Simulation summary

r2SCAN meta-GGA run on Gd3Mg3AuTl2 (space group P-62m, hexagonal) finished: energy of formation = -0.52 eV per atom